Simulation summary

RbCuMnTe2 (I-4m2) | r2SCAN+rVV10 | sizes of spin moments (with spin-orbit coupling, Mn) 4.16 μB